{"formula": "C54 TiGe2", "sg": "Fddd", "xc": "DFT (PBEsol)", "mean density of states in a window of roughly ±0.2 eV centred on E_F [states/eV per atom]": 0.356}
{"formula": "VMnAlB2(010) surface", "sg": "Amm2", "case": "slab thickness = 4.4 Å", "xc": "DFT (PBEsol)", "remark": "doubtful", "mean density of states in a window of roughly ±0.2 eV centred on E_F [states/eV per atom]": 1.212}
{"formula": "Co3Ge2(11-20) surface", "sg": "P-6m2", "case": "slab thickness = 7.8 Å", "xc": "DFT (PBE)", "mean density of states in a window of roughly ±0.2 eV centred on E_F [states/eV per atom]": 1.026, "degree of spin polarisation around E_F [%]": -33.87, "max. atomic spin moment m_s [μB]": 0.961}
{"formula": "NiSbS(001) surface", "sg": "P213", "case": "slab thickness = 11.9 Å", "xc": "DFT (r2SCAN)", "mean density of states in a window of roughly ±0.2 eV centred on E_F [states/eV per atom]": 0.432}